{"formula": "zinc-blende GaAs", "sg": "F-43m", "case": "Mg on Ga's site next to O on As's site, charge 0, atom: As with 3 Ga at 2.42 to 2.43 Å and 1 Mg at 2.60 Å, 2.6 Å from the defect", "xc": "HSE06 ΔSCF on r2SCAN geometries", "remark": "such values missed their lab check; one k-point can split like atoms by about 0.3 eV", "E_B(As 3d) − E_B(As 3d, perfect crystal) [eV]": -0.50}